| Compound | Symmetry | Functional | Result |
|---|---|---|---|
| RbK5I6 | C2/m | r²SCAN+rVV10 shifted to the HSE06 gap | long-wavelength refractive index 1.72; ε_inf 2.96; refractive index at 589 nm 1.76; Δn (long-wavelength limit) 0.000; optical birefringence at 589 nm 0.000; Abbe number 27 |
| As₄Ba₃P₂Sr₃ | P6̄2m | r²SCAN+rVV10 shifted to the HSE06 gap | long-wavelength refractive index 2.69; ε_inf 7.24; refractive index at 589 nm 3.31; Δn (long-wavelength limit) 0.479; optical birefringence at 589 nm 1.089; photon energy hν at the 1 per micron onset of direct absorption 1.70 eV |
| CsF·2H₂O | Pmc2₁ | r²SCAN+rVV10 shifted to the HSE06 gap | long-wavelength refractive index 1.44; ε_inf 2.07; refractive index at 589 nm 1.45; Δn (long-wavelength limit) 0.003; optical birefringence at 589 nm 0.002; Abbe number 83 |
| CaPb₂S₄Sn | P2/m | r²SCAN+rVV10 shifted to the HSE06 gap | long-wavelength refractive index 3.59; ε_inf 12.9; refractive index at 589 nm 4.11; Δn (long-wavelength limit) 0.105; optical birefringence at 589 nm 0.078; photon energy hν at the 1 per micron onset of direct absorption 0.66 eV |
| CdCuNaSe₂ | P2/c | r²SCAN shifted to the HSE06 gap | long-wavelength refractive index 2.41; ε_inf 5.79; refractive index at 589 nm 2.59; Δn (long-wavelength limit) 0.110; optical birefringence at 589 nm 0.152; photon energy hν at the 1 per micron onset of direct absorption 3.14 eV |
| Ba3Rh2WO9 | P63/mmc | r²SCAN shifted to the HSE06 gap | long-wavelength refractive index 2.36; ε_inf 5.56; refractive index at 589 nm 2.47; Δn (long-wavelength limit) 0.065; optical birefringence at 589 nm 0.080; Abbe number 15 |
| Cl₆Li₂PbV | R3 | r²SCAN+U shifted to the HSE06 gap | long-wavelength refractive index 1.88; ε_inf 3.54; refractive index at 589 nm 1.93; Δn (long-wavelength limit) 0.011; optical birefringence at 589 nm 0.011; Abbe number 26 |
| CeNa₂NpS₄ | P2/m | r²SCAN shifted to the HSE06 gap | long-wavelength refractive index 2.26; ε_inf 5.12; refractive index at 589 nm 2.46; Δn (long-wavelength limit) 0.267; optical birefringence at 589 nm 0.451; photon energy hν at the 1 per micron onset of direct absorption 2.25 eV |